Computed values

r²SCAN ΔSCF on HSE06 geometries predicts that a Si atom (bonded to 1 F at 1.60 Å and 3 Si at 2.34 to 2.40 Å; bonded to the added F; 1.4 Å into the Si from the interface) at a Si dangling bond (backed by three Si) with added F (charge 0; 0.6 Å into the Si from the interface) in a stack of nitrogen-containing SiO₂ on the (001) surface of silicon (remark: atoms' shifts narrowly missed their lab check; one small model of the interface; the frozen core made Si's shifts 12% too large in test molecules) has a Si 2p binding energy shift with respect to the same atom without the defect of 0.98 eV.

r²SCAN ΔSCF gives the Oᵢ-S(Si) complex in Si-I (charge +2, atom: Si with 1 O at 1.60 Å, 2 Si at 2.33 Å and 1 S at 2.37 Å, 1.6 Å from the defect) (remark: such values missed their lab check; one k-point can split like atoms by about 0.3 eV; the frozen core may make Si's shifts 10 to 20% too large; less sure, as charge may have moved towards the hole) a Si 2p XPS chemical shift relative to the defect-free host of 2.22 eV and a final-state relaxation contribution to the Si 2p BE shift from the perfect-lattice value of 0.30 eV.